{"compound": "AlH adsorbate on Mo(110)", "method": "r2SCAN+rVV10//rev-vdW-DF2", "remark": "the same calculation in rev-vdW-DF2 missed its lab check; some starts fell apart, so it may be short-lived", "ΔE_f vs. Al(s) and H₂(g) [eV]": -0.86}
{"compound": "monoclinic (P21/c) ZrO2 with Ba on 3.12% of the cation sites and compensating vacancies on 1.56% of the O sites", "system": "stress-free, one quasi-random Zr31BaO63 cell", "method": "PBEsol", "remark": "not checked against measurements", "minimum pseudocubic lattice parameter [Å]": 5.128, "intermediate pseudocubic lattice parameter [Å]": 5.238, "largest of the three pseudocubic cell lengths [Å]": 5.300}
{"compound": "AlN(0001) with adsorbed H", "system": "reaction GaCH3(g) + H* → GaH(CH3)* (insertion in a surface bond) at a surface Al atom, H adatoms at 0.75 per surface atom, 1.00 nm² cell", "method": "RPBE//r2SCAN+rVV10", "remark": "not checked against measurements; the saddle may be that of another motion", "E_a (relative to the adsorbed state) [eV]": 1.41, "transition-state energy relative to the separated reactants [eV]": -0.65}
{"compound": "Si(100)-2×1 with the dangling bond of every dimer atom saturated by one F", "system": "etch step (*Si)2(*SiF)Si• + FNO(g) → (*Si)2(*SiF)SiF + NO(g) (the dangling bond taking F from FNO), 1.18 nm² supercell", "method": "rev-vdW-DF2//r2SCAN+rVV10", "remark": "r2SCAN+rVV10 missed its lab check on barriers; no saddle was found; other bonds change too; semilocal DFT tends to lower or remove radicals' barriers", "overall activation energy (maximum energy rise from any state to any later state, desorption included) [eV]": 1.07}
{"compound": "polar orthorhombic (Pca21) Hf0.5Zr0.5O2", "system": "(011) film at -2% biaxial strain, one quasi-random Hf16Zr16O64 cell", "method": "LDA", "remark": "not checked against measurements", "⟨ε^S⟩, static relative permittivity": 22.0, "out-of-plane static dielectric constant at fixed strain": 23.6, "mean high-frequency relative permittivity": 5.34, "static dielectric constant along the long a axis at fixed strain": 18.9, "strain-clamped static dielectric constant ε_bb": 24.3, "polar-axis (c) static dielectric constant, strain-clamped": 22.7}
{"compound": "NiAl (CsCl prototype), Σ3 (111)[11̄0] symmetric tilt grain boundary, Cu on Ni site", "system": "most stable site, solute coverage of 1 atom per 0.57 nm²", "method": "r²SCAN", "nearest Ni neighbor distance of the Cu solute [Å]": 2.34, "nearest Al neighbor distance of the Cu solute [Å]": 2.40, "q_Bader of the Cu solute [e]": -1.55, "Voronoi volume V_V of solute Cu [Å^3]": 12.3}
{"compound": "monoclinic HfO₂", "space_group": "P2₁/c", "system": "Co substitutional on Hf, charge 0, spin 5/2, about C1 symmetry, nucleus: O with 3 Hf at 2.13 to 2.25 Å and 1 Co at 2.14 Å, 2.14 Å from the atom with the most spin", "method": "r2SCAN on HSE06 geometries", "remark": "a lower, rearranged state exists; in a test radical the isotropic part was over 25% off the all-electron value", "a_iso(¹⁷O) [MHz]": -9.78, "anisotropic ¹⁷O hyperfine coupling constant b (A∥ = a + 2b) [MHz]": -2.71}
{"compound": "hydrogenated amorphous silicon carbonitride (SiCN:H) with 21% H (modelled as Si46N32C26H28)", "system": "reaction Si-C + H2O → Si-OH + H-C of one molecule with one Si-C bond, at one 1.91 Å bond picked for a low product, with the attacked Si bonded to 2 N and 2 C, and the leaving C to 1 H and 3 Si at angles of 84°, 114° and 122° to the bond", "method": "r2SCAN+rVV10", "remark": "this method missed its lab check on reaction energies; the glass is a bond-switching model; this glass's gap and easiest reactions may be those of defects", "energy of reaction from the separated gas molecule and glass, negative when energetically favored [eV]": -1.85}
{"compound": "W(CO)₆ on chlorinated rutile TiO₂(110) (2.6 terminal Cl and 2.6 bridging Cl per nm²)", "system": "molecularly adsorbed at 0.87 per nm²", "method": "ωB97M-V//r2SCAN+rVV10", "remark": "not checked against measurements; depends on the slab's thickness", "adsorption energy, defined as E(adsorbate/surface) − E(surface) − E(free adsorbate) [eV]": -0.98}
{"compound": "rock salt GaN with Lu on 25% of the cation sites", "system": "stress-free, one quasi-random Ga36Lu12N48 cell", "method": "r²SCAN", "remark": "the same calculation in r2SCAN+rVV10 missed its lab check", "relative energy with respect to the wurtzite phase [meV per formula unit]": 576.8}
{"compound": "monoclinic ZrO₂", "system": "interstitial O, 0 charge state, on the oxygen site with 3 zirconium neighbors between 2.05 and 2.16 Å", "method": "r²SCAN", "remark": "such values missed their lab check", "initial-state O 1s core-level shift ΔE_B with respect to the perfect crystal for the atom at 0.0 Å from the defect centre [eV]": 2.29, "initial-state O 1s core-level shift ΔE_B with respect to the perfect crystal for the atom at 1.5 Å from the defect centre [eV]": 2.57, "initial-state O 1s core-level shift ΔE_B with respect to the perfect crystal for the atom at 2.5 Å from the defect centre [eV]": -0.09, "initial-state O 1s BE shift vs. pristine bulk (one atom at 2.6 Å from the defect center, lower-valued of 2 distinct environments there) [eV]": -0.06, "initial-state ΔE_B(O 1s) w.r.t. perfect crystal (one atom at r = 2.6 Å from defect center, higher-valued of 2 site types at this r) [eV]": 0.06, "initial-state O 1s BE shift vs. pristine bulk (one atom at 2.7 Å from the defect center, lower-valued of 2 distinct environments there) [eV]": 0.00}
{"compound": "the gas-phase oxidative addition RhCl(PF3) + CH4 → RhH(CH3)Cl(PF3)", "method": "ωB97X-D3(BJ)", "Hirshfeld atomic charge on rhodium in reactant 1 [e]": 0.35, "length of the reacting C–H bond in the second reactant [Å]": 1.10, "Mayer bond index for the C-H bond that reacts in the second reactant": 1.00, "Hirshfeld charge at the C center of the second reactant [e]": -0.17}